{"formula": "LaCsTe₂", "sg": "P6₃/mmc", "xc": "DFT-PBEsol", "volume [Å³ per atom]": 41.6}
{"formula": "Zn₅Au₂Pd", "sg": "I4/mmm", "case": "at 8 gigapascals", "xc": "optB86b-vdW", "density of states within about 0.2 eV of the Fermi level [states/eV per atom]": 0.210}